First-principles data

| formula | space group | system | theory | relaxation volume difference ΔΩ_rel (pair minus sum of isolated defects) [Å^3] | greatest distance moved by a host atom [Å] | Bader charge on Al [e] | shortest Al-Cu interatomic distance [Å] | Al off-site displacement [Å] | Bader charge on Mn [e] |
|---|---|---|---|---|---|---|---|---|---|
| Cu | Fm-3m | Al-Mn pair (Al on Cu's site and Mn on Cu's site), 108-site supercell, 2.65 Å apart, on lattice sites 2.53 Å apart, sharing 4 host neighbours | r2SCAN | 0.0 | 0.05 | 1.67 | 2.49 | 0.07 | 0.62 |